Calculated properties

compound & space group & case & functional & remark & strain energy per atom [meV per atom] \\
\hline
27H-SiC & P3m1 & +1% biaxial strain in the (0001) plane, other dimensions held & hybrid DFT (HSE06) & doubtful: two programs disagree under PBEsol & 4.034 \\